Computed values

[r2SCAN+rVV10] Cs2Tl2Sb (space group C2/c): number of 5p electrons per cesium atom in filled states = 5.9, Cs 5p-band center vs. EF (occupied states) = -10.26 eV, number of 6s electrons per thallium atom in filled states = 1.7, Tl 6s-band center vs. EF (occupied states) = -6.12 eV, number of 6p electrons per thallium atom in filled states = 1.8, number of 5s electrons per antimony atom in filled states = 1.6
[HSE06 hybrid DFT] murdochite-type Ni6MnO8 (space group Fm-3m): calculated Eg (direct) = 3.69 eV
[r2SCAN meta-GGA] Ni2Cu (space group I4/mmm): average volume per atom = 10.8 Å^3/atom
[r2SCAN+rVV10] Na2BaH4 (space group Cmcm): E(VB) − E(VB−1) = 0.00 eV
[r2SCAN meta-GGA] Sc2ZnC (space group P63/mmc): size of the Zn NMR quadrupolar coupling CQ = 10.3 MHz, highest Zn NQR frequency = 3.10 MHz, main component Vzz of the EFG tensor at C = 0.64 ×10²¹ V/m², quadrupole asymmetry parameter for carbon = 0.00
[r2SCAN meta-GGA] Ti11Se4 (space group C2/m): shear modulus = 71.1 GPa, elastic modulus (E) = 179 GPa, Poisson's ratio = 0.26, theoretical density = 5.62 g/cc, B = 123 GPa, universal anisotropy factor AU = 0.17
[r2SCAN meta-GGA] YRh4Sn6 (space group I-42m): Y 4d projected DOS at the Fermi level (states/eV per Y atom) = 0.68, Rh 4d projected DOS at the Fermi level (states/eV per Rh atom) = 0.52, Sn 5s projected DOS at the Fermi level (states/eV per Sn atom) = 0.035, Sn 5p projected DOS at the Fermi level (states/eV per Sn atom) = 0.30
[r2SCAN+U] PrNiO3 perovskite (space group Pnma) (remark: 4f levels left out): total magnetic moment without the 4f contribution = 1 μB per formula unit, magnetization μ₀M without 4f moments = 0.21 T, percent spin polarization at the Fermi level excluding 4f moments = 100
[r2SCAN+rVV10] K8P2Po (space group Immm): main component Vzz of the EFG tensor at P = -1.88 ×10²¹ V/m², quadrupole asymmetry parameter for phosphorus = 0.10, main component Vzz of the EFG tensor at Po = 12.8 ×10²¹ V/m², quadrupole asymmetry parameter for polonium = 0.48
[r2SCAN+rVV10] Sn2TeSe2 (space group Immm): average volume per atom = 28.9 Å^3/atom
[r2SCAN meta-GGA] ScW5Mo6 (space group Immm): main component Vzz of the EFG tensor at Sc = 0.72 ×10²¹ V/m², quadrupole asymmetry parameter for scandium = 0.48, size of the Sc NMR quadrupolar coupling CQ = 3.81 MHz, highest Sc NQR frequency = 0.797 MHz
[HSE06 hybrid DFT] Na2Pd(SO4)2 (space group P-1): calculated band-gap energy = 3.79 eV